Computed values

We ran r2SCAN on H migration by the interstitial mechanism in Ta [Im-3m] (bcc) and found that its migration barrier (in all three dimensions) is 0.19 eV.

When In hopping between interstitial positions in SiC (carborundum) [F-43m] (3C, q=+3) is calculated with HSE06, the migration barrier (in all three dimensions) is 3.69 eV.

When Zn hopping between interstitial positions in AlN (aluminium nitride) (wurtzite, q=+2) is calculated with CCSD(T) embedded in RPA+ (remark: this method missed its lab check), the migration barrier (within the (0 0 1) plane) is 0.94 eV.

When migration of the Ca vacancy in Ca3Ru2O7 (bilayer calcium ruthenate) [Cmc2_1] (path: the easiest) is calculated with r²SCAN on a learned potential's paths, the migration barrier is 1.07 eV.